{"formula": "O vacancy with 2 Al occupying the place of 2 neighboring Hf in the interfacial region of amorphous HfO2 on amorphous InGaZnO4", "case": "0.0 Å into the amorphous HfO2 from interface 1", "xc": "r²SCAN", "remark": "one site in one model; shallow levels aren't counted; the defect moves or rebonds away from this site; includes a wider rearrangement of the stack", "stable charge with the Fermi level at the VBM of amorphous InGaZnO4 [e]": 2, "stable charge with the Fermi level at the CBM of amorphous InGaZnO4 [e]": 0.00}
{"formula": "substitutional C on the O site plus added H near the a-SiO2/a-InGaZnO4 heterointerface (interface model 2)", "case": "1.7 Å into the amorphous SiO2 from interface 1", "xc": "r²SCAN", "remark": "one site in one model; shallow levels aren't counted; the passivant doesn't stay bonded at the defect; a nearby site is lower; a lower state of another sort isn't counted; includes a wider rearrangement of the stack; a more oxidized form may be more stable", "stable charge with the Fermi level at the VBM of amorphous InGaZnO4 [e]": 5}
{"formula": "O vacancy with added N near the amorphous Al2O3/amorphous InGaZnO4 interface", "case": "6.6 Å into the amorphous InGaZnO4 from interface 2", "xc": "TASK", "remark": "one site in one model; shallow levels aren't counted; the defect moves or rebonds away from this site; includes a wider rearrangement of the stack; a more oxidized form may be more stable", "stable charge with the Fermi level at the VBM of amorphous InGaZnO4 [e]": 5, "stable charge with the Fermi level at the CBM of amorphous InGaZnO4 [e]": -1}